First-principles data

At the vdW-DF2 level, P_As in BaCu6As2 (barium copper arsenide) (P4/mmm) (1 in every 8 substituted) shows an average DOS within approximately ±0.4 eV of the Fermi level of 0.280 states/eV per atom.
At the optB86b-vdW level, Ga_Al in Cr-Cu-Al compound CrCuAl (P4/nmm) (1 in every 8 substituted) shows an average DOS within approximately ±0.4 eV of the Fermi level of 0.464 states/eV per atom.
According to DFT-PBEsol, Ni_Hf in Hf2Si (hafnium silicide) (I4/mcm) (x_Ni = 6.25%) has an average DOS within approximately ±0.4 eV of the Fermi level of 0.604 states/eV per atom.
According to optB88-vdW, Nb2Ge (niobium germanide) (I4/mcm) has an average DOS within approximately ±0.4 eV of the Fermi level of 0.730 states/eV per atom.
According to optB86b-vdW, Hf2TaAlC3 (hafnium tantalum aluminum carbide) (R3m) has an average DOS within approximately ±0.4 eV of the Fermi level of 0.362 states/eV per atom.
At the MS-B86bl level, C_i^0 in Hf-Pd-Al compound HfPd14Al (P4/mmm) (simulation box of 32 atoms) shows an average DOS within approximately ±0.4 eV of the Fermi level of 0.857 states/eV per atom.
At the OFR2 level, Pd substituting for Ni (site 4 of 4) in RuCo7Ni4 (P3m1) (25% Pd) shows an average DOS within approximately ±0.4 eV of the Fermi level of 1.013 states/eV per atom, a spin polarization P close to the Fermi level of -49.58 %, a net spin magnetisation per cell of 13.57 μB and a largest atomic spin magnetic moment of 1.782 μB.
At the DFT-r2SCAN level, ScCuGe (scandium copper germanide) (P-62m) shows an average DOS within approximately ±0.4 eV of the Fermi level of 0.189 states/eV per atom.
At the DFT-PBEsol level, Br_Te (site 1 of 2) in Sc4SnSbTe2 (P2/m) (x_Br = 25%) shows an average DOS within approximately ±0.4 eV of the Fermi level of 0.460 states/eV per atom.
According to DFT-HSE06, Ca3AuAl3Ge2 (calcium gold aluminum germanide) (P31m) has an average DOS within approximately ±0.4 eV of the Fermi level of 0.143 states/eV per atom.
According to DFT-HSE06, Sb substituting for Si (site 2 of 3) in Ca2Pt3PdSi4 (C222) (1 in 12) has an average DOS within approximately ±0.4 eV of the Fermi level of 0.343 states/eV per atom.
At the WC level, the Mn-Au-In compound MnAu5In (P4/mmm) shows an average DOS within approximately ±0.4 eV of the Fermi level of 0.447 states/eV per atom, a spin polarization P close to the Fermi level of -26.34 % and a largest atomic spin magnetic moment of 4.017 μB.
At the TASK level, Pt_Fe in ScFeCo2Sb2 (scandium iron cobalt antimonide) (Pmn21) (1 in every 4 substituted) shows an average DOS within approximately ±0.4 eV of the Fermi level of 0.493 states/eV per atom, a spin polarization P close to the Fermi level of 15.75 %, a net spin magnetisation per cell of 11.03 μB and a largest atomic spin magnetic moment of 3.318 μB.
At the HISS level, Hg_Al (11-fold site) in delta-Al3Ni2 (P-3m1) (1 in every 18 substituted) shows an average DOS within approximately ±0.4 eV of the Fermi level of 0.222 states/eV per atom.
At the r2SCAN+SOC level, BaSr3Zn8Al2Sn6 (Fmm2) (remark: doubtful) shows an average DOS within approximately ±0.4 eV of the Fermi level of 0.210 states/eV per atom.
According to DFT-HSE06, Cd_Sn in Zr-Ni-Sn compound Zr4NiSn (P4/mcc) (1 in every 4 substituted) has an average DOS within approximately ±0.4 eV of the Fermi level of 0.852 states/eV per atom.
According to DFT-HSE06, the Y-Pd-Cu compound Y4Pd3Cu (Pmm2) has an average DOS within approximately ±0.4 eV of the Fermi level of 0.555 states/eV per atom.
According to DFT-r2SCAN, V_Mo^0 (next to 6 Nb and 2 Ti) in Ti-Nb-Mo compound TiNb5Mo6 (Immm) (simulation box of 24 atoms) has an average DOS within approximately ±0.4 eV of the Fermi level of 0.919 states/eV per atom.
According to mBEEF, Hf substituting for Nb in NbRhNi4 (F-43m) (1 in 4) has an average DOS within approximately ±0.4 eV of the Fermi level of 1.031 states/eV per atom.
At the mBEEF level, Y_i^0 in YCuP (yttrium copper phosphide) (P63/mmc) (simulation box of 24 atoms) shows an average DOS within approximately ±0.4 eV of the Fermi level of 0.313 states/eV per atom.
At the DFT-r2SCAN level, Ge_Bi in Sr-Bi compound Sr5Bi3 (P63/mcm) (1 in every 12 substituted) shows an average DOS within approximately ±0.4 eV of the Fermi level of 0.261 states/eV per atom.
According to MGGAC, β-LiSn (I41/amd) has an average DOS within approximately ±0.4 eV of the Fermi level of 0.229 states/eV per atom.
According to optPBE-vdW, Zn_In (next to 12 Cu, 3 Hf and 1 In) in Hf-Cu-In compound HfCu8In3 (Cm) (1 in every 9 substituted) has an average DOS within approximately ±0.4 eV of the Fermi level of 0.256 states/eV per atom.
At the HISS level, the Pt-Al compound Pt2Al (Pnma) shows an average DOS within approximately ±0.4 eV of the Fermi level of 0.267 states/eV per atom.